[r²SCAN] Gd₂Pt₁₅In₃ [R3̄m]: maximum local moment m_max = 7.00 μB, μ_0M_s = 0.49 T, absolute value of the spin polarization at E_F = 1 %, energy of the lowest non-ferromagnetic order relative to the ferromagnetic state = -3 meV per magnetic atom